{"formula": "orthorhombic LaNiSi", "sg": "Fdd2", "xc": "PBEsol", "volume [Å³ per atom]": 20}